Computed values

| Compound | Case | Theory | Remark | Result |
|---|---|---|---|---|
| amorphous HfO$_2$ surface bearing 6.7 OH groups per nm² | reaction Hf(NMe2)4 → HfC8H24N4(H)* (in which the surface's O-H bond parts, with what it took from the surface in brackets; Hf(NMe2)4 = tetrakis(dimethylamido)hafnium) at a full inhibitor layer of dichlorodimethylsilane (bound by SiMe2Cl2 + H* → SiC2H6Cl* + HCl; 3.3 per nm²), 1.19 nm² cell | r²SCAN+rVV10 | not checked against measurements; one patch of a glass that a learned potential made | transition-state level, with the zero of energy at the separated reactants 0.07 eV; activation barrier relative to the adsorbed state 0.82 eV; ΔE, separated reactants → adsorbed products -0.44 eV |
| pristine W(110) | reaction HfCl4 → HfCl3* + Cl* at a full inhibitor layer of aniline (bound by aniline → C6H6N* + ½ H2; 2.7 per nm²), 1.48 nm² cell | rev-vdW-DF2//r²SCAN+rVV10 | not checked against measurements; from a constrained structure, not a true saddle; the top may be a constrained point on the way into the layer | transition-state level, with the zero of energy at the separated reactants -0.48 eV; ΔE$_{TS}$ = E$_{TS}$(with inhibitor) − E$_{TS}$(without inhibitor), best site on each surface 2.14 eV |